DFT results

diamond (carbon), substitutional Nb dopant by r²SCAN with HSE06 band edges (remark: such peaks were too low in GaN) → PL peak position for radiative electron capture by the +1 charge state 2.12 eV